| Crystal | Space group | Theory | Remark | Result |
|---|---|---|---|---|
| trigonal Li<sub>6</sub>TiMn<sub>2</sub>F<sub>18</sub> | P-3m1 | PBE+U | - | highest spin magnetic moment among all atomic sites 2.970 μ_B |
| tetragonal Ga<sub>2</sub>NSb | P-4m2 | PBEsol+D3(BJ) | - | atomic volume 18.5 Å^3/atom |
| AuInSn2 | P-3m1 | WC | without LO-TO splitting | maximum zone-center phonon frequency (no LO-TO splitting) 140 cm-1 |
| hexagonal Al<sub>2</sub>B<sub>2</sub>N<sub>3</sub>Sb | P-6m2 | rVV10 | - | ρ 3.398 g/cc; mean nearest-neighbour distance 2.199 Å; a-axis lattice constant 3.800 Å; length of lattice vector c 9.354 Å; average Sb-site bond length (3 nearest neighbors) 2.194 Å |